Relaxed structures from a DFT study of N2H4 adsorbed on Ru(0001) precovered with 2.9 CH2CHCH2 per nm²

They can include metastable forms and reference structures, such as a clean host or a free molecule. Learned potentials proposed many of the starting structures, and made any amorphous part.

A slab (C9H19N2Ru64), relaxed in rev-vdW-DF2 with the first 32 atoms held:
94
Lattice="10.8425 0 0 -5.4212 9.3898 0 0 0 22.5" pbc="T T F"
Ru 0 1.565 6
Ru 2.711 1.565 6
Ru 5.421 1.565 6
Ru 8.132 1.565 6
Ru -1.355 3.912 6
Ru 1.355 3.912 6
Ru 4.066 3.912 6
Ru 6.777 3.912 6
Ru -2.711 6.26 6
Ru 0 6.26 6
Ru 2.711 6.26 6
Ru 5.421 6.26 6
Ru -4.066 8.607 6
Ru -1.355 8.607 6
Ru 1.355 8.607 6
Ru 4.066 8.607 6
Ru 1.355 0.783 8.138
Ru 4.066 0.783 8.138
Ru 6.777 0.783 8.138
Ru 9.487 0.783 8.138
Ru 0 3.13 8.138
Ru 2.711 3.13 8.138
Ru 5.421 3.13 8.138
Ru 8.132 3.13 8.138
Ru -1.355 5.477 8.138
Ru 1.355 5.477 8.138
Ru 4.066 5.477 8.138
Ru 6.777 5.477 8.138
Ru -2.711 7.825 8.138
Ru 0 7.825 8.138
Ru 2.711 7.825 8.138
Ru 5.421 7.825 8.138
Ru -1.354 3.916 10.248
Ru -2.708 6.254 10.249
Ru -0.001 1.562 10.254
Ru 2.719 1.56 10.291
Ru 5.427 1.561 10.261
Ru 8.127 1.566 10.281
Ru 1.352 3.904 10.265
Ru 4.069 3.909 10.269
Ru 6.777 3.91 10.268
Ru 0.006 6.264 10.299
Ru 2.708 6.254 10.256
Ru 5.422 6.26 10.265
Ru -4.064 8.597 10.253
Ru -1.348 8.607 10.273
Ru 1.358 8.596 10.267
Ru 4.069 8.591 10.274
Ru 1.336 0.784 12.303
Ru 6.771 0.788 12.31
Ru 9.491 0.811 12.296
Ru -0.02 3.095 12.284
Ru 5.4 3.146 12.308
Ru -1.345 5.444 12.319
Ru 4.097 5.465 12.293
Ru -2.736 7.827 12.297
Ru 4.055 0.795 12.398
Ru 8.126 3.106 12.411
Ru 2.701 3.151 12.355
Ru 1.356 5.443 12.36
Ru 6.766 5.468 12.37
Ru -0.052 7.803 12.382
Ru 2.723 7.853 12.367
Ru 5.414 7.855 12.43
C 8.158 4.417 14.412
C -0.25 9.287 14.438
N 2.221 3.579 14.489
H -1.697 4.926 14.499
N 1.748 4.963 14.495
C 6.985 5.262 14.511
C 4.473 7.576 14.517
C -0.397 7.852 14.515
C 3.106 8.104 14.478
H 6.192 0.3 14.572
C 4.085 0.829 14.561
H 1.391 2.971 14.603
C 8.15 2.998 14.591
C 5.625 8.415 14.554
H 0.039 0.091 14.763
H 2.543 5.556 14.765
H 4.612 6.525 14.804
H -1.39 7.509 14.846
H 3.05 9.162 14.784
H 4.369 1.829 14.913
H 9.077 2.516 14.917
H 3.155 0.446 15.001
H 7.24 2.565 15.023
H 6.108 4.766 14.952
H 7.176 6.243 14.958
H 0.416 7.31 15.007
H -4.291 8.029 14.984
H 2.368 7.528 15.057
H 0.99 5.083 15.183
H 2.89 3.412 15.256

A slab (C9H19N2Ru64), relaxed in rev-vdW-DF2 with the first 32 atoms held:
94
Lattice="10.8425 0 0 -5.4212 9.3898 0 0 0 22.5" pbc="T T F"
Ru 0 1.565 6
Ru 2.711 1.565 6
Ru 5.421 1.565 6
Ru 8.132 1.565 6
Ru -1.355 3.912 6
Ru 1.355 3.912 6
Ru 4.066 3.912 6
Ru 6.777 3.912 6
Ru -2.711 6.26 6
Ru 0 6.26 6
Ru 2.711 6.26 6
Ru 5.421 6.26 6
Ru -4.066 8.607 6
Ru -1.355 8.607 6
Ru 1.355 8.607 6
Ru 4.066 8.607 6
Ru 1.355 0.783 8.138
Ru 4.066 0.783 8.138
Ru 6.777 0.783 8.138
Ru 9.487 0.783 8.138
Ru 0 3.13 8.138
Ru 2.711 3.13 8.138
Ru 5.421 3.13 8.138
Ru 8.132 3.13 8.138
Ru -1.355 5.477 8.138
Ru 1.355 5.477 8.138
Ru 4.066 5.477 8.138
Ru 6.777 5.477 8.138
Ru -2.711 7.825 8.138
Ru 0 7.825 8.138
Ru 2.711 7.825 8.138
Ru 5.421 7.825 8.138
Ru -2.703 6.256 10.25
Ru -4.056 8.606 10.231
Ru 0 1.568 10.263
Ru 2.715 1.56 10.302
Ru 5.421 1.559 10.259
Ru 8.128 1.573 10.285
Ru -1.353 3.913 10.252
Ru 1.35 3.901 10.269
Ru 4.066 3.903 10.263
Ru 6.776 3.91 10.265
Ru 0.006 6.263 10.301
Ru 2.705 6.252 10.253
Ru 5.42 6.25 10.268
Ru -1.35 8.606 10.272
Ru 1.366 8.59 10.275
Ru 4.064 8.581 10.269
Ru 1.33 0.778 12.34
Ru 6.754 0.794 12.31
Ru 9.457 0.778 12.316
Ru -0.026 3.116 12.291
Ru 5.393 3.148 12.302
Ru -1.35 5.46 12.327
Ru 4.086 5.472 12.292
Ru -2.722 7.821 12.294
Ru 4.053 0.791 12.392
Ru 8.123 3.11 12.39
Ru 2.701 3.153 12.363
Ru 1.358 5.454 12.356
Ru 6.76 5.468 12.376
Ru -0.017 7.806 12.384
Ru 5.449 7.814 12.384
Ru 2.762 7.866 12.389
C 3.609 8.816 14.237
H 9.191 0.554 14.309
C -4.677 8.704 14.271
H 0.773 0.437 14.365
H 6.34 0.507 14.43
C 8.084 4.56 14.398
C -0.069 9.377 14.365
C 4.194 0.824 14.547
N 2.234 3.608 14.501
N 1.788 4.999 14.497
H -1.799 5.127 14.469
C 6.874 5.328 14.535
C -0.044 7.944 14.54
C 4.867 8.09 14.462
H 1.392 3.021 14.626
C 8.167 3.138 14.56
H 2.616 5.587 14.672
H -3.819 8.24 14.773
H 4.414 1.847 14.878
H 9.13 2.738 14.895
H 0.892 7.535 14.938
H 2.791 8.616 14.949
H 7.297 2.656 15.025
H 6.021 4.781 14.958
H 6.998 6.325 14.966
H 4.827 7.154 15.03
H -0.939 7.508 15.004
H 3.337 0.368 15.057
H 1.076 5.164 15.225
H 2.903 3.433 15.266

A slab (C9H19N2Ru64), relaxed in rev-vdW-DF2 with the first 32 atoms held:
94
Lattice="10.8425 0 0 -5.4212 9.3898 0 0 0 22.5" pbc="T T F"
Ru 0 1.565 6
Ru 2.711 1.565 6
Ru 5.421 1.565 6
Ru 8.132 1.565 6
Ru -1.355 3.912 6
Ru 1.355 3.912 6
Ru 4.066 3.912 6
Ru 6.777 3.912 6
Ru -2.711 6.26 6
Ru 0 6.26 6
Ru 2.711 6.26 6
Ru 5.421 6.26 6
Ru -4.066 8.607 6
Ru -1.355 8.607 6
Ru 1.355 8.607 6
Ru 4.066 8.607 6
Ru 1.355 0.783 8.138
Ru 4.066 0.783 8.138
Ru 6.777 0.783 8.138
Ru 9.487 0.783 8.138
Ru 0 3.13 8.138
Ru 2.711 3.13 8.138
Ru 5.421 3.13 8.138
Ru 8.132 3.13 8.138
Ru -1.355 5.477 8.138
Ru 1.355 5.477 8.138
Ru 4.066 5.477 8.138
Ru 6.777 5.477 8.138
Ru -2.711 7.825 8.138
Ru 0 7.825 8.138
Ru 2.711 7.825 8.138
Ru 5.421 7.825 8.138
Ru -1.343 3.909 10.226
Ru 0.003 1.557 10.269
Ru 2.709 1.563 10.256
Ru 5.42 1.563 10.268
Ru 8.138 1.568 10.275
Ru 1.376 3.917 10.28
Ru 4.064 3.9 10.266
Ru 6.788 3.912 10.278
Ru -2.705 6.251 10.263
Ru 0.002 6.254 10.281
Ru 2.706 6.257 10.274
Ru 5.421 6.251 10.256
Ru -4.066 8.601 10.257
Ru -1.347 8.618 10.279
Ru 1.367 8.595 10.254
Ru 4.08 8.601 10.26
Ru 1.352 0.761 12.327
Ru 6.762 0.761 12.303
Ru -0.002 3.132 12.321
Ru 5.433 3.096 12.3
Ru -1.376 5.494 12.309
Ru 4.055 5.469 12.332
Ru -2.692 7.784 12.294
Ru -0.003 7.82 12.308
Ru 2.691 7.843 12.299
Ru 4.063 0.749 12.414
Ru 9.455 0.762 12.357
Ru 2.725 3.123 12.374
Ru 8.146 3.117 12.413
Ru 1.355 5.511 12.386
Ru 6.774 5.451 12.379
Ru 5.422 7.824 12.374
C -1.414 3.537 14.168
C 2.854 1.329 14.337
H -0.315 3.205 14.252
C 5.424 6.194 14.318
H 1.849 0.826 14.396
H 4.428 5.657 14.35
C 9.082 1.071 14.471
C 8.539 2.44 14.481
C 2.837 2.778 14.507
C 6.572 5.361 14.535
C 5.373 7.618 14.529
C 3.985 0.488 14.583
N 1.291 5.64 14.577
H -1.563 4.504 14.672
H 6.367 4.332 14.849
H -0.243 6.875 14.833
H 1.194 7.615 14.812
H 8.391 0.332 14.898
H 10.077 0.977 14.938
H 2.254 5.569 14.923
H 4.42 8.018 14.883
H -1.638 8.839 14.864
H 1.925 3.139 14.998
H 3.743 3.181 14.982
H 0.803 4.83 14.975
H -4.6 8.05 15.04
H 4.848 0.932 15.089
H 7.635 2.649 15.064
H 7.414 5.827 15.061
N 0.707 6.807 15.244

A slab (C9H19N2Ru64), relaxed in rev-vdW-DF2 with the first 32 atoms held:
94
Lattice="10.8425 0 0 -5.4212 9.3898 0 0 0 22.5" pbc="T T F"
Ru 0 1.565 6
Ru 2.711 1.565 6
Ru 5.421 1.565 6
Ru 8.132 1.565 6
Ru -1.355 3.912 6
Ru 1.355 3.912 6
Ru 4.066 3.912 6
Ru 6.777 3.912 6
Ru -2.711 6.26 6
Ru 0 6.26 6
Ru 2.711 6.26 6
Ru 5.421 6.26 6
Ru -4.066 8.607 6
Ru -1.355 8.607 6
Ru 1.355 8.607 6
Ru 4.066 8.607 6
Ru 1.355 0.783 8.138
Ru 4.066 0.783 8.138
Ru 6.777 0.783 8.138
Ru 9.487 0.783 8.138
Ru 0 3.13 8.138
Ru 2.711 3.13 8.138
Ru 5.421 3.13 8.138
Ru 8.132 3.13 8.138
Ru -1.355 5.477 8.138
Ru 1.355 5.477 8.138
Ru 4.066 5.477 8.138
Ru 6.777 5.477 8.138
Ru -2.711 7.825 8.138
Ru 0 7.825 8.138
Ru 2.711 7.825 8.138
Ru 5.421 7.825 8.138
Ru 5.426 1.566 10.24
Ru -1.347 3.91 10.228
Ru 0.006 1.56 10.259
Ru 2.721 1.558 10.276
Ru 8.135 1.569 10.276
Ru 1.373 3.919 10.275
Ru 4.064 3.906 10.27
Ru 6.793 3.919 10.287
Ru 5.418 6.249 10.254
Ru -2.708 6.253 10.27
Ru 0.001 6.259 10.28
Ru 2.709 6.255 10.273
Ru -4.064 8.601 10.258
Ru -1.354 8.608 10.271
Ru 1.36 8.599 10.257
Ru 4.081 8.603 10.261
Ru 6.76 0.746 12.307
Ru 1.354 0.754 12.306
Ru 0.004 3.131 12.311
Ru 5.424 3.112 12.324
Ru -1.371 5.497 12.314
Ru 4.051 5.475 12.327
Ru -2.69 7.832 12.309
Ru -0.015 7.822 12.311
Ru 2.69 7.838 12.294
Ru 4.064 0.785 12.436
Ru 9.452 0.775 12.356
Ru 2.686 3.105 12.369
Ru 8.153 3.124 12.404
Ru 1.362 5.513 12.387
Ru 6.784 5.482 12.38
Ru 5.408 7.83 12.376
C -1.393 3.589 14.147
C 5.067 1.674 14.2
H -0.302 3.246 14.247
H 5.357 2.779 14.277
H 4.582 5.691 14.442
C 5.515 6.307 14.387
C 9.073 1.133 14.466
C 3.673 1.45 14.5
C 8.541 2.508 14.472
C 2.753 2.609 14.487
C 6.748 5.592 14.545
C 5.353 7.724 14.541
H -1.532 4.565 14.642
N 1.34 5.583 14.58
H 5.83 1.06 14.701
H 8.38 0.401 14.905
H 10.07 1.033 14.93
H 1.77 2.367 14.918
H 6.675 4.578 14.947
H 2.316 5.527 14.894
H -0.18 6.836 14.86
H 1.265 7.542 14.896
H 4.37 8.062 14.878
H 3.18 3.492 14.997
H 0.888 4.75 14.975
H -3.267 6.175 14.969
H -4.654 8.259 15.009
H 3.401 0.558 15.076
H 7.654 2.736 15.074
N 0.759 6.727 15.288

A slab (C9H19N2Ru64), relaxed in rev-vdW-DF2 with the first 32 atoms held:
94
Lattice="10.8425 0 0 -5.4212 9.3898 0 0 0 22.5" pbc="T T F"
Ru 0 1.565 6
Ru 2.711 1.565 6
Ru 5.421 1.565 6
Ru 8.132 1.565 6
Ru -1.355 3.912 6
Ru 1.355 3.912 6
Ru 4.066 3.912 6
Ru 6.777 3.912 6
Ru -2.711 6.26 6
Ru 0 6.26 6
Ru 2.711 6.26 6
Ru 5.421 6.26 6
Ru -4.066 8.607 6
Ru -1.355 8.607 6
Ru 1.355 8.607 6
Ru 4.066 8.607 6
Ru 1.355 0.783 8.138
Ru 4.066 0.783 8.138
Ru 6.777 0.783 8.138
Ru 9.487 0.783 8.138
Ru 0 3.13 8.138
Ru 2.711 3.13 8.138
Ru 5.421 3.13 8.138
Ru 8.132 3.13 8.138
Ru -1.355 5.477 8.138
Ru 1.355 5.477 8.138
Ru 4.066 5.477 8.138
Ru 6.777 5.477 8.138
Ru -2.711 7.825 8.138
Ru 0 7.825 8.138
Ru 2.711 7.825 8.138
Ru 5.421 7.825 8.138
Ru 5.425 1.567 10.249
Ru -1.35 3.914 10.248
Ru -4.07 8.597 10.249
Ru 0.003 1.564 10.258
Ru 2.715 1.557 10.282
Ru 8.131 1.561 10.275
Ru 1.352 3.905 10.266
Ru 4.072 3.911 10.271
Ru 6.784 3.909 10.271
Ru -2.712 6.263 10.259
Ru 0.011 6.255 10.291
Ru 2.715 6.252 10.266
Ru 5.427 6.258 10.259
Ru -1.369 8.609 10.273
Ru 1.358 8.59 10.292
Ru 4.068 8.589 10.271
Ru 1.34 0.804 12.298
Ru 6.764 0.791 12.301
Ru 9.5 0.812 12.296
Ru -0.017 3.09 12.29
Ru 5.405 3.129 12.301
Ru -1.343 5.429 12.306
Ru 4.089 5.469 12.299
Ru -0.028 7.815 12.334
Ru 4.076 0.8 12.432
Ru 8.134 3.104 12.409
Ru 2.698 3.158 12.356
Ru 1.354 5.432 12.373
Ru 6.754 5.457 12.365
Ru -2.652 7.81 12.356
Ru 2.711 7.847 12.398
Ru 5.437 7.878 12.385
C -1.6 7.993 14.263
C 8.051 4.376 14.436
H -0.5 7.717 14.361
C 3.63 0.046 14.482
C 4.726 0.966 14.526
N 2.213 3.55 14.491
N 1.689 4.921 14.508
C 6.835 5.165 14.501
C 4.085 7.485 14.49
C 5.288 8.275 14.512
H 1.402 2.913 14.594
C 8.099 2.955 14.589
H -1.837 4.928 14.554
C 2.762 8.056 14.552
H 5.728 0.555 14.721
H 4.216 6.407 14.686
H 5.14 9.331 14.779
H 2.656 0.361 14.878
H 9.039 2.508 14.927
H 5.964 4.612 14.885
H 2.428 5.525 14.887
H -2.136 7.308 14.939
H 2.723 9.101 14.888
H 4.574 1.954 14.975
H 7.2 2.474 14.991
H 6.942 6.142 14.981
H 1.958 7.462 15.001
H 6.168 7.842 14.993
H 0.867 4.974 15.128
H 2.877 3.405 15.267
